AlI3* → AlI2* + I* on Al/Ni-terminated NiAl(110) with 3.2 preadsorbed PF3 per nm², 0.94 nm² cell; harmonic transition-state theory on RPBE//rev-vdW-DF2 (remark: it may split as it lands; the saddle has no imaginary mode on a rigid slab; the layer rearranges into a higher form than its reference, and a lower one may exist; an earlier saddle may be higher; may be too fast, as any rise to the separated fragments isn't counted; the reactant is unbound in this method, so this means little); log10 of the forward rate coefficient in s⁻¹ at 200 °C 10.9; log10 of the forward rate coefficient in s⁻¹ at 300 °C 11.1; log10 of the forward rate coefficient in s⁻¹ at 400 °C 11.2
SiClCH3* dissociation to SiCH3* and Cl* on C54-phase TiSi2(131) with mixed Si/Ti termination (indexed with a < b < c); harmonic transition-state theory on RPBE//rev-vdW-DF2; log10 of the forward rate coefficient in s⁻¹ at 200 °C 11.4; log10 of the forward rate coefficient in s⁻¹ at 300 °C 11.5; log10 of the forward rate coefficient in s⁻¹ at 400 °C 11.6; log10 of the site-normalized backward rate constant in s⁻¹ at unit coverages, 300 °C 1.9